Calculated properties

hybrid DFT (HSE06) gives oxygen vacancy with incorporated nitrogen near the interface between amorphous Al₂O₃ and the amorphous InGa₃Zn₂O₈ beneath it (in the amorphous InGa₃Zn₂O₈, 2.6 Å away from interface 1) (remark: one site in one model; not checked against measurements) a binding energy of N relative to a free N atom (positive if bound), charge state +1 before and after binding of 4.67 eV, a binding energy of N relative to a free N atom (positive if bound), charge state 0 before and after binding of 3.89 eV and a dissociation energy for release of a free N atom, EF = E_CBM of a-InGa₃Zn₂O₈ of 4.75 eV.